Within DFT (r2SCAN), cleavage on the (110) plane of BaZrO3 (Pm-3m) (cubic perovskite structure, a cut that shares one atomic plane's atoms between the two sides, with O outermost on both sides) (remark: this cut was chosen for its relaxed work, and a flat one may break fewer bonds) is found to have a normal traction Tn at rigid opening δ = 1.4 Å of 17.5 GPa, a normal traction Tn at rigid opening δ = 1.9 Å of 10.0 GPa, a normal traction Tn at rigid opening δ = 2.6 Å of 4.12 GPa and a normal traction Tn at rigid opening δ = 3.6 Å of 1.15 GPa.